DFT results

4H-silicon carbide, sulfur-on-silicon substitution, at a cubic (k) Si lattice site, total spin moment 1 μB in the -1 charge state and 0 μB in the -2 charge state by HSE06 → E(−/2−) - E_VBM 3.04 eV, E_CBM - E(−/2−) 0.10 eV
Mo(110) surface reaction step MoF5(s) + SiH3(s) → MoF4(s) + SiH3F(s), with (s) denoting an adsorbed surface species by harmonic transition-state theory on optB88-vdW//rev-vdW-DF2 (remark: the same calculation in rev-vdW-DF2 missed its lab check on barriers; the path may rise further; only an estimate, as no saddle converged) → common logarithm of the rate constant of the forward reaction in s⁻¹ per site, at 200 °C and unit coverages 8.2, common logarithm of the rate constant of the forward reaction in s⁻¹ per site, at 300 °C and unit coverages 8.7, common logarithm of the rate constant of the forward reaction in s⁻¹ per site, at 400 °C and unit coverages 9.1, log10 of the site-normalized backward rate constant in s⁻¹ at unit coverages, 300 °C 2.4
gaseous dimethylsilane (SiH2Me2), Si atom (bonded to 2 H and 2 C), isolated molecule by r2SCAN+rVV10 → internuclear distance of the silicon-hydrogen bond 1.49 angstrom, internuclear distance of the silicon-carbon bond 1.87 angstrom
organosilicate glass (SiCOH) with CH3/Si = 1 (Si22C22O33H66 model), reaction Si-CH3 + H2O → Si-OH + CH4 of one molecule with one Si-CH3 bond, initial state with the molecule next to the bond, one site chosen for a low-lying TS, bond length 1.84 Å, attacked Si neighbors: 3 O + 1 C, leaving C neighbors: 3 H + 1 Si, angles to the bond: 111°, 111°, 112° by r2SCAN+rVV10 (remark: the glass is a bond-switching model) → partial charge of the attacked silicon from Bader analysis 3.14 e, AIM charge on the departing carbon atom -0.76 e, Bader charge q of the O from the incoming molecule -1.25 e, Bader charge on the transferred H atom 0.61 e
BPSG (Si28B6P4O75 model, Si:B:P = 14:3:2), reaction P-O + H2 → P-H + H-O of one molecule with one P-O bond, precursor complex for attack on P bonded to 4 O at one representative 1.56 Å bond, leaving O bonded to 1 P and 1 Si, 143° bond angle at that O by r2SCAN+rVV10 (remark: the glass is a bond-switching model) → partial charge of the attacked phosphorus from Bader analysis 3.78 e, AIM charge on the departing oxygen atom -1.62 e, Bader effective charge of the attacking H atom from the molecule -0.01 e, Bader charge on the transferred H atom 0.01 e
gas-phase reaction SiMe3Cl + H2O → SiMe2Cl(OH) + CH4 by transition-state theory on PBE0-D3(BJ) (remark: not checked against measurements; the barrier from the reactants' complex may be much higher) → log10(k′/s⁻¹), with k′ the pseudo-first-order rate constant at 100 Pa co-reactant and 200 °C -16.9, log10(k′/s⁻¹), with k′ the pseudo-first-order rate constant at 100 Pa co-reactant and 300 °C -13.5, log10(k′/s⁻¹), with k′ the pseudo-first-order rate constant at 100 Pa co-reactant and 400 °C -11.1
amorphous mixed oxide of indium, gallium and zinc in the atomic proportions 1:1:2, Ga atom (bonded to 4 O; 2.65 Å from the defect) at an O vacancy (charge 0; the missing O was bonded to 1 In, 1 Ga and 2 Zn; nearest metals In at 1.5 Å, Zn at 2.2 Å, Zn at 2.3 Å, Ga at 2.7 Å and Zn at 3.5 Å) by r2SCAN (remark: such values missed their lab check; a learned potential made the glass) → quadrupole interaction constant C_Q of the ⁷¹Ga nucleus 25.3 MHz, asymmetry parameter η of the electric field gradient tensor 0.38
gas-phase dissociative electron attachment e⁻ + Mg(OH)(OtBu) → Mg(OH)⁻ + OtBu by ωB97M-V//ωB97X-D3(BJ) (remark: not checked against measurements) → thermochemical threshold E_th(0 K) 2.97 eV
amorphous In2O3 (a-In2O3), O atom (neighbours In at 2.12 Å (which has 6 O), In at 2.19 Å (6 O), In at 2.22 Å (6 O), In at 2.30 Å (6 O); 2.67 Å from the defect) at interstitial H (charge -1; as H on metal; nearest metals In at 1.8 Å, In at 2.0 Å, In at 2.2 Å, In at 3.0 Å and In at 3.4 Å) by r2SCAN (remark: such values missed their lab check; a learned potential made the glass; usually not the lowest form at this charge; includes a lasting rearrangement of the glass) → ¹⁷O QCC (C_Q) 2.61 MHz, asymmetry parameter η of the electric field gradient tensor 0.57
bare Co(0001), reaction Mo(NMe2)4 → Mo(NMe2)3* + NMe2* (Mo(NMe2)4 = tetrakis(dimethylamido)molybdenum), 0.84 nm² cell by RPBE//r2SCAN+rVV10 (remark: r2SCAN+rVV10 missed its lab check on barriers; crowded by its periodic images) → E_a from the adsorbed state 0.43 eV, apparent activation energy relative to the separated reactants 1.20 eV
bare Ru(0001), reaction HfCl4 → HfCl3* + Cl* at a full inhibitor layer of CF3COOH (bound by CF3COOH → C2O2F3* + ½ H2; 6.3 per nm²), less one molecule per cell,, 1.57 nm² cell, gas at 10 Pa by transition-state theory on r2SCAN+rVV10 (remark: not checked against measurements; from a constrained structure, not a true saddle; includes a rearrangement of the surface; the inhibitors move aside, over an unknown barrier; the top may be a constrained point on the way into the layer; with estimated vibrations) → E_a(from adsorbed state, 250 °C) in the Arrhenius rate law 0.61 eV, log10(ν / s⁻¹) of the reaction out of the adsorbed state at 250 °C 13.0, log10(k/s⁻¹) from the adsorbed state at 250 °C 7.1, log10 of the rate constant of the reverse reaction in s⁻¹ at 250 °C -4.1, log10 of the reaction probability at 250 °C -7.1
gas-phase reaction GaMe3 + NH3 → GaMe2(NH2) + CH4 by ωB97M(2)//PBE0-D3(BJ) (remark: not checked against measurements) → ΔH_298K for the reaction -66.9 kJ/mol